Calculated properties

crystal, space group, functional, result
K3Nb3V2O14, "P-3m1, No. 164", r²SCAN, ρ 3.54 g/cm3; signed distance to the hull of all other phases (positive above) 63 meV atom⁻¹; E_coh 5.88 eV/atom
Fe2MnSb, "Cmcm, No. 63", r²SCAN, ρ 8.11 g/cm3; signed distance to the hull of all other phases (positive above) 156 meV atom⁻¹; E_coh 3.74 eV/atom; DOS(E_F) 0.57 per eV per atom
Na2LaGdTe4, "P2/m, No. 10", r2SCAN+rVV10, ρ 5.38 g/cm3; signed distance to the hull of all other phases (positive above) 5 meV atom⁻¹; E_coh 4.19 eV/atom
MoSBr, F-43m, r2SCAN+rVV10, ρ 5.60 g/cm3; signed distance to the hull of all other phases (positive above) -44 meV atom⁻¹; E_coh 4.45 eV/atom
CaCoSi3, Cmmm, r²SCAN, ρ 3.66 g/cm3; signed distance to the hull of all other phases (positive above) 96 meV atom⁻¹; E_coh 4.55 eV/atom; DOS(E_F) 0.50 per eV per atom
Ag2HgBr4, Cmmm, GGA-PBEsol, ρ 6.69 g/cm3
Zr2Cu3Be, "P63/mmc, No. 194", r²SCAN, ρ 7.32 g/cm3; signed distance to the hull of all other phases (positive above) 84 meV atom⁻¹; E_coh 4.61 eV/atom; DOS(E_F) 0.81 per eV per atom
Mg2NiRu3Sn2, "Pn-3m, No. 224", r²SCAN, ρ 8.83 g/cm3; signed distance to the hull of all other phases (positive above) 5 meV atom⁻¹; E_coh 4.37 eV/atom; DOS(E_F) 0.51 per eV per atom
Ga2SnAs2Se, "R3m, No. 160", r²SCAN, ρ 5.48 g/cm3; signed distance to the hull of all other phases (positive above) 92 meV atom⁻¹; E_coh 3.23 eV/atom
PdTa2S6, "C2/m, No. 12", rev-vdW-DF2, ρ 6.29 g/cm3; signed distance to the hull of all other phases (positive above) -24 meV atom⁻¹; DOS(E_F) 0.14 per eV per atom
Ba2Al2ZrO7, C2/c, r²SCAN, ρ 5.11 g/cm3; signed distance to the hull of all other phases (positive above) 70 meV atom⁻¹; E_coh 6.44 eV/atom
Ta3Ni4, I4/mmm, r²SCAN, ρ 13.49 g/cm3; E_coh 6.34 eV/atom; DOS(E_F) 0.47 per eV per atom